Computed values

## monoclinic HfO2 in P21/c, Sc on Hf's site next to a vacancy of O, on the O site with 3 Hf neighbours at a mean 2.08 Å, net spin 1 μB at charge 0 and 0 μB at charge -1, in a metastable form at charge -1
DD-r2SCAN results
remark: the host also self-traps holes; such values missed their lab check
E_em for hole capture at q = -1 (vertical, if radiative): 4.08 eV
E_abs for hole photoemission to the valence band from q = 0 (vertical): 6.06 eV

## BN in F-43m, interstitial Zn, neutral, 1e20 defects/cm³, 300 K, relaxation-time approximation
r2SCAN + T-matrix and Boltzmann transport results
remark: this method missed its lab check
frequency below which phonons carry 50% of the heat: 9.4 THz
phonon mean free path (MFP) at which cumulative κ reaches 50% of the total: 75 nm

## HCOOH(ads) → COOH(ads) + H(ads) on Ru(101̄5) at a C₂H₅ precoverage of 5.9 nm⁻², simulation cell of 1.35 nm² in the surface plane
harmonic transition-state theory on r2SCAN+rVV10//rev-vdW-DF2 results
remark: the same calculation in rev-vdW-DF2 missed its lab check on clean surfaces' barriers; the layer rearranges into a higher form than its reference, and a lower one may exist; the layer has a lower arrangement that the search missed; the search may have missed a lower arrangement of the layer
log10 k_fwd (s⁻¹) at 200 °C: 6.8
log10 k_fwd (s⁻¹) at 300 °C: 7.8
log10 k_fwd (s⁻¹) at 400 °C: 8.5

## missing oxygen atom in amorphous Ga-Zn oxide with an Ga-to-Zn atomic ratio of 1:5, mean over samples
HSE06 (relaxed in HSE06) + transition-state theory with r2SCAN prefactors results
remark: a learned potential made the glass; not checked against measurements
log10 diffusion coefficient (cm²/s) of the defect with charge +2 at T = 100 °C: -22.5

## a-InGaZnO₄ (low density, 5.24 g/cc), O vacancy holding one H (charge 0; as H on metal; the missing O was bonded to 2 In and 1 Ga; nearest metals Ga at 2.0 Å, In at 2.3 Å, In at 2.9 Å, Ga at 3.0 Å and In at 3.5 Å)
LAK on r2SCAN geometries results
remark: not checked against measurements; a learned potential made the glass; it may ionize in a larger cell; this form is never the stable one in HSE06
overall ESR hyperfine broadening from In, Ga and H nuclei (standard deviation σ): 469.4 mT
standard deviation of the full EPR spectrum due to In, Ga and H hyperfine splittings excluding the largest-contributing nucleus: 39.9 mT
effective fraction of the ~170-atom cell over which the spin is delocalised (participation ratio): 0.039

## Y adatom on Ni(111)
r2SCAN+rVV10 results
remark: this method missed its lab check on metal adatoms
adatom adsorption energy E_ads (gas-phase atom as zero, negative if bound): -5.754 eV

## hydroxylated α-Al2O3(0001), with 15.3 bridging OH per nm², reaction O-H* + (O)2TiCl2* → (O)3TiCl* + HCl (later ligand exchange; following O-H* + TiCl4 → O-TiCl3* + HCl and then O-H* + O-TiCl3* → (O)2TiCl2* + HCl; the grafted Ti is bonded to two O and one OH of the surface), 1.37 nm² cell
HSE06-D3(BJ)//r2SCAN+rVV10 results
remark: r2SCAN+rVV10 missed its lab check on barriers; a higher saddle may lie on the way; a lower path may exist; the products lie above the transition state; the saddle covers only part of the step
activation energy E_a: 0.44 eV
overall energy barrier including desorption (largest rise from any state to a later one): 1.09 eV

## amorphous oxide of In and Zn in the atomic ratio 2:1, O atom (bonded to 3 In and 1 Zn; 3.55 Å from the defect) at interstitial H (charge -1; as H on metal; nearest metals In at 1.9 Å, In at 2.0 Å, Zn at 2.9 Å, In at 3.1 Å and In at 3.1 Å)
r²SCAN results
remark: not checked against measurements; a learned potential made the glass; usually not the lowest form at this charge; without the cell's charged background, about 0.2 eV higher per unit of positive charge; with the core hole its sign may differ
O 1s BE shift (initial state only) vs. mean O BE of the defect-free film: -0.04 eV
initial-state O 1s core-level shift (CLS) from the same atom's binding energy in the pristine structure: 0.02 eV

## amorphous oxide of In and Ga in the atomic ratio 2:1, In atom (with a share of the trapped electrons; neighbours O at 2.09, 2.11 and 2.25 Å; nearest metal In at 2.89 Å; 1.64 Å from the defect) at an O vacancy (charge 0; the missing O was bonded to 3 In; nearest metals In at 1.6 Å, In at 1.9 Å, In at 2.3 Å, In at 3.3 Å and In at 3.5 Å)
HSE06 on r2SCAN geometries results
remark: such values missed their lab check, which had only other elements; a learned potential made the glass; the sign means little, as η is near 1
¹¹⁵In NQCC (C_Q): -193 MHz
asymmetry parameter of the nuclear quadrupole interaction: 0.88

## Al–O bond scission in AlCl₂(H₂O)-OAl(OH)₂(H₂O), a molecular model of Al₂O₃, via acidic hydrolysis with H₃O⁺ in water, explicit solvation by 3 extra waters, 1 molar etchant, hydrolytic mechanism
PBE0-D3(BJ)/SMD//B3LYP-D4 results
remark: this method missed its lab check; the change with temperature is unreliable; the metal has fewer neighbors than in many solids, so may react far more easily than its film; the metal may hold too few waters; ωB97M-V's barriers on metals are below measured ones; forms with a further bridge, which can be much lower, were left out
log10 of the pseudo-first-order Eyring rate constant per bond in s⁻¹ at 80 °C and 1 mol/L etchant: 8.5
log10 of the pseudo-first-order Eyring rate constant per bond in s⁻¹ at 160 °C and 1 mol/L etchant: 9.5

## Tl-doped 3C-SiC (F-43m) with 3.12% of the C sites substituted (1.5×10²¹ cm⁻³), without spin-orbit coupling, periodic arrangement of neutral dopant atoms, undoped bulk r2SCAN cell dimensions
LAK on r2SCAN geometries results
remark: not checked against measurements; one dopant per cell can't show mixed charge states
host-band free-carrier density normalised to the dopant density: 0.00

## V_N–2H complex near the Si₃N₄/Si(001) interface, a-Si₃N₄ side of interface 1, d = 3.7 Å
HISS results
remark: one site in one model; the passivant doesn't stay bonded at the defect; the defect moves or rebonds away from this site; the same calculation in HSE06 missed its lab check
thermodynamic charge-state transition energy (+1/-1) from the top of the silicon valence band: 0.97 eV

## gas-phase reaction of the rhodium amidinate complex Rh(Me-amd)(CO)₂ with atomic chlorine to form Rh(CH₃NC(CH₃)NCH₂)(CO)₂ and HCl, Me-amd: N,N'-dimethylacetamidinate
transition-state theory with Eckart tunneling on PW6B95-D3(BJ)//ωB97X-D3(BJ) results
remark: not checked against measurements; in ωB97M-V at 300 °C it's limited by collisions, so only an upper bound; overstated, as the saddle lies below the reactants
decadic logarithm of the reaction rate constant in cm³ per molecule per second at 100 °C in the high-pressure limit: -9.4
decadic logarithm of the reaction rate constant in cm³ per molecule per second at 200 °C in the high-pressure limit: -9.3
decadic logarithm of the reaction rate constant in cm³ per molecule per second at 300 °C in the high-pressure limit: -9.3
decadic logarithm of the reaction rate constant in cm³ per molecule per second at 400 °C in the high-pressure limit: -9.3

## diamond-cubic germanium in Fd3̄m, Ga-vacancy pair (GaGe–VGe), at the measured lattice, charge 0, spin 1/2, about Cs symmetry, nucleus: Ge with 3 Ge at 2.47 to 2.48 Å, with the most spin
DD-PBE0 on HSE06 geometries results
remark: sensitive to the k-mesh; rough, as it's sensitive to the k-mesh; the isotropic part lacks core polarization
⁷³Ge Fermi contact hyperfine interaction: -162 MHz
b(⁷³Ge) (hyperfine tensor with A∥ = a + 2b): -13.2 MHz

## wurtzite aluminum nitride, Hf-H pair (Hf_Al–Hᵢ), charge +1, spin 1/2, about Cs symmetry, nucleus: Hf with 5 N at 2.03 to 2.92 Å and 1 H at 2.08 Å, part of the defect, 2.08 Å from the atom with the most spin
DD-PBE0 on HSE06 geometries results
remark: this charge is never the stable one; the isotropic part lacks core polarization
¹⁷⁷Hf Fermi contact hyperfine interaction: -22.0 MHz
¹⁷⁷Hf dipolar HFC A_dip (A∥ = A_iso + 2A_dip): 11.6 MHz

## rock salt magnesium oxide, substitutional Sc impurity at the Mg site (ScMg), overall spin moment 0 μB when the defect charge is +1, 1 μB when it is 0
DD-r2SCAN results
generalised configuration coordinate offset ΔQ between the +1 and 0 charge states: 1.17 amu^½ Å
maximum atomic displacement between charge states +1 and 0: 0.12 Å

## a 2-atom Pd cluster on Si(100)-(2×1), with one H on each dimer atom, lowest form found, including any reaction with the surface
r2SCAN+rVV10 results
remark: this method missed its lab check; an atom lies within the surface; it reacts with the surface, and a lower structure may well be missing
cluster binding energy per atom vs. separated adatoms on the surface (positive = bound): -0.05 eV
per-atom atomization energy of the supported cluster, to free atoms and the bare surface: 4.01 eV

## H interstitial near the Ge(001) interface with HfO₂, 2.3 Å into the Ge from interface 2, the lower (001) face of Ge against HfO2, bonded to 2 Ge at charge +1, bonded to 1 Ge at charge -1, Fermi level at the VBM of Ge, against H2 molecules
r²SCAN results
remark: one site in one model; not checked against measurements
formation energy, charge state +1: 1.24 eV
formation energy, charge state 0: 1.44 eV

## zinc-blende GaAs in F-43m, vacancy of As next to interstitial H, net spin 1 μB at charge +1 and 0 μB at charge 0
DD-r2SCAN results
remark: one charge is never the lowest (negative U); from an extrapolated curve; such values missed their lab check
lattice relaxation energy in charge state +1, starting from the relaxed structure of charge state 0: 0.68 eV

## substrate-free HfO₂ film with a thickness of 6 cation layers, cut parallel to the (111) plane of the polar Pca21 crystal, polar axis c, with 1 × (OH⁻ added on the positive face and H⁺ added on the negative face), doped with 1 La for Hf and 1 interstitial H per 45 Å² cell, dopants in the middle layers
one-shot HSE06 on r2SCAN+rVV10 orbitals and geometries results
remark: not checked against measurements
energy of solution of hexagonal La₂O₃ with uptake of H₂O and formation of monoclinic HfO₂: 0.664 eV per La

## rutile (titanium dioxide), substitutional Ni impurity at the Ti site (NiTi), charge +1, spin 1/2, about C1 symmetry, nucleus: Ti with 6 O at 1.80 to 2.19 Å, 2.19 Å from the atom with the most spin
DD-PBE0 on HSE06 geometries results
remark: hardly checked against measurements for such a metal; this charge is never the stable one; the ground state is unsure
⁴⁷Ti isotropic hyperfine coupling constant: 2.29 MHz
A_dip(⁴⁷Ti) (A∥ = A_iso + 2A_dip): 0.12 MHz

## Ti₂CN in I4₁/amd, vacancy-mediated migration of Ir, alloy with ordered site occupancy, diffusing atom at a Ti lattice site, forming a pair with a missing Ti atom
PBEsol on r2SCAN geometries results
remark: the same calculation in r2SCAN missed its lab check
activation energy for diffusion with a frozen-in vacancy concentration: 3.89 eV

## wurtzite GaN in P63mc, Fe on Ga's site next to interstitial Be, charge +1, spin 2, about Cs symmetry, nucleus: Fe with 4 N at 1.93 to 2.19 Å and 1 Be at 2.24 Å, part of the defect and with the most spin
HSE06 results
∫(ρ↑ − ρ↓) dV over the atom's Voronoi cell: 3.593 electrons
local s-channel spin population (PAW-sphere projection): 0.035 electrons
spin-up minus spin-down p occupation in the atom's PAW sphere: 0.060 electrons
d-orbital spin population in the atom's PAW sphere: 3.407 electrons

## the aqueous cleavage of the Si-O bond of SiF3-OAl(OH)3⁻ (a cluster model of a silicate of Al) by water (helped by H3PO4), 3 further explicit waters, etchant at 1 mol/L, associative path
LC-ωPBE-D3(BJ)/SMD//B3LYP-D4 results
remark: this method missed its lab check; the vibrations don't confirm a saddle; the metal has fewer neighbors than in many solids, so may react far more easily than its film; the metal may hold too few waters; forms with a further bridge, which can be much lower, were left out
ΔG‡ at 25 °C (maximum rise in G from the reactants or any prior minimum): 40.2 kJ mol⁻¹
log10 of the pseudo-first-order Eyring rate constant per bond in s⁻¹ at 25 °C and 1 mol/L etchant: 5.7